Computed values

Calculations on TaCl5 on Ru(0001) precovered with 0.25 ML O in hcp sites, (2×2) cell (undissociated, 0.99 molecules/nm²) with vdW-DF2 (remark: not checked against measurements) yield an adsorbate binding energy Eb (more negative = stronger binding) of -1.66 eV.

With ωB97M-V//ωB97X-D3(BJ), we obtain for the gas-phase ion-pair formation e⁻ + ZrF2(NMe2)2 → ZrF(NMe2)2⁺ + F⁻ + e⁻ (remark: not checked against measurements) a reaction threshold energy from thermochemistry at 0 K of 9.23 eV.